DFT results

crystal, space group, case, method, remark, result, observed
Na2MnS2, Ibam, -, DFT (r2SCAN), not the ground state, lowest zone-centre optic mode frequency (negative when imaginary) 43.48 1/cm, -
PtCuAl2, No. 67, -, DFT (PBEsol), -, lowest zone-centre optic mode frequency (negative when imaginary) 87.90 1/cm, -
C7H13Cl2N, No. 19, at 0.5 GPa, PET-OMAD-S+D3(BJ) (machine-learned potential), -, lowest zone-centre optic mode frequency (negative when imaginary) 10.88 1/cm, -
Au4In3Sn3Sb2, No. 160, -, PET-OMAD-S (machine-learned potential), -, lowest zone-centre optic mode frequency (negative when imaginary) 12.49 1/cm, -
CO2, R-3c, at 3 GPa, PET-OMAD-S+D3(BJ) (machine-learned potential), -, lowest zone-centre optic mode frequency (negative when imaginary) 40.05 1/cm, -
Sn4HgSe2Te3, No. 160, -, PET-OMAD-S (machine-learned potential), -, lowest zone-centre optic mode frequency (negative when imaginary) 32.01 1/cm, -
Y2Zn2Cd, P4/mbm, -, PET-OMAD-S (machine-learned potential), -, lowest zone-centre optic mode frequency (negative when imaginary) 64.67 1/cm, -
TaMo15, No. 221, -, hybrid DFT (HSE06), -, lowest zone-centre optic mode frequency (negative when imaginary) 137.1 1/cm, -
Ta3WFe2, No. 123, -, MACE-MPA-0 (machine-learned potential), -, lowest zone-centre optic mode frequency (negative when imaginary) 66.95 1/cm, -
silica (SiO2), No. 14, -2.25% biaxial strain in the (100) plane, DFT (PBEsol), -, lowest zone-centre optic mode frequency (negative when imaginary) 13.85 1/cm; ⟨ε_∞⟩ 2.171; direction-averaged n(0) 1.473, "unstrained SiO2 (amorphous): electronic permittivity 2.13 (293 K, square of refractive index); unstrained SiO2 (quartz, P3121): refractive index 1.55 (visible range)"
ZrNb3CrN5, No. 44, -, SevenNet-l3i5 (machine-learned potential), -, lowest zone-centre optic mode frequency (negative when imaginary) -69.24 1/cm, -
LuAgP2, No. 129, -, DFT (PBEsol), -, lowest zone-centre optic mode frequency (negative when imaginary) -134.9 1/cm, -
NbZr2TiN2, No. 38, -, PET-OMat-S (machine-learned potential), -, lowest zone-centre optic mode frequency (negative when imaginary) -79.85 1/cm, -
C18Br6, No. 43, at 1.5 GPa, HSE06+D3(BJ), -, lowest zone-centre optic mode frequency (negative when imaginary) 18.84 1/cm, -
VMoTaO6, No. 102, -, SevenNet-l3i5 (machine-learned potential), not the ground state; doubtful: it relaxed to a cell whose proportions differ from the given one's by over 8%, lowest zone-centre optic mode frequency (negative when imaginary) -212.7 1/cm, -
LiNiC2O6, No. 148, -, PET-OMat-S (machine-learned potential), -, lowest zone-centre optic mode frequency (negative when imaginary) 169.2 1/cm, -
InSeBr, P63mc, -, rev-vdW-DF2, -, lowest zone-centre optic mode frequency (negative when imaginary) 18.63 1/cm, -
BeMg3SeTe3, No. 38, -, MACE-MPA-0+D3(BJ) (machine-learned potential), -, lowest zone-centre optic mode frequency (negative when imaginary) 44.36 1/cm, -
Fe3Cu, Pm-3m, -, PET-OMat-S (machine-learned potential), -, lowest zone-centre optic mode frequency (negative when imaginary) 184.2 1/cm, -
CsKZn2Bi2, No. 164, -, DFT (PBEsol), -, lowest zone-centre optic mode frequency (negative when imaginary) 31.80 1/cm, -
YRh2B2C, No. 139, at 5 GPa, DFT (r2SCAN), -, lowest zone-centre optic mode frequency (negative when imaginary) 110.2 1/cm, -
Li3MoO3H3, No. 146, -, PET-OMAD-S (machine-learned potential), -, lowest zone-centre optic mode frequency (negative when imaginary) 214.4 1/cm, -
AuIn5S4Se4, P-42m, -, DFT (r2SCAN), -, lowest zone-centre optic mode frequency (negative when imaginary) -36.88 1/cm, -
SrNiCl6, No. 148, -, PET-OMAD-S (machine-learned potential), -, lowest zone-centre optic mode frequency (negative when imaginary) 66.42 1/cm, -